monoclinic ordered InTe0.125S0.25Se0.625 (Pm, no. 6), two-dimensional crystal, 2L | HISS | calculated band gap 2.15 eV
trigonal LuCuAl (P31m, no. 157), neutral aluminum-on-lutetium antisite, supercell size: 27 atoms | HSE | density of states within about 0.4 eV of the Fermi level 0.387 states/eV per atom